HSE06 gives the Mg-B pair (Mg_B–B_N) in h-boron nitride (at the measured lattice, charge +2, spin 1/2, about Cs symmetry, nucleus: B with 2 N at 1.42 to 1.48 Å, 2.9 Å from the atom with the most spin, mean of 2 alike) (remark: in a test radical the isotropic part was over 25% off the all-electron value) a boron-11 hyperfine tensor eigenvalue closest to zero of -3.25 MHz, a boron-11 HFC principal value (second largest in magnitude) of -6.99 MHz, a ¹¹B hyperfine tensor eigenvalue of largest magnitude of 9.80 MHz and a part of the ¹¹B hyperfine constant a_iso due to core-electron spin polarization of -3.35 MHz.